First-principles data

ordered In0.5Al0.5P (P-4m2, #115), scandium at the indium position (Sc_In) by DD-RSH-CAM => only stable charge 0.00 e
rhombohedral Bi2Te3 (R-3m), Gd on Bi's site by HSE06 (remark: this method missed its lab check) => only stable charge 0.00 e
AlSb (F-43m), interstitial Pd by DD-RSH-CAM (remark: a lower state may be missing; a further charge may be stable; this method missed its lab check) => only stable charge 0.00 e
ordered Ga0.75Al0.25P (P-43m, #215), indium at the gallium position (In_Ga), ordered alloy by DD-RSH-CAM => only stable charge 0.00 e
galena (PbS), cobalt at the lead position (Co_Pb) by HSE06 (remark: this method missed its lab check) => only stable charge 0.00 e
ZrO2 (Pca21), Hf on Zr's site by HSE06 (remark: a further charge may be stable) => only stable charge 0.00 e
CdTe, calcium at the cadmium position (Ca_Cd) by r2SCAN+rVV10 with HSE06 band edges => only stable charge 0.00 e
ordered Ga0.875Al0.125As (F-43m, #216), lanthanum at the aluminum position (La_Al), ordered alloy by DD-RSH-CAM (remark: a further charge may be stable) => only stable charge 0.00 e